DFT results

tetragonal CdAt₂ (I4̄2d, tetragonal) by HSE06 => cell volume per atom 48.9 Å^3/atom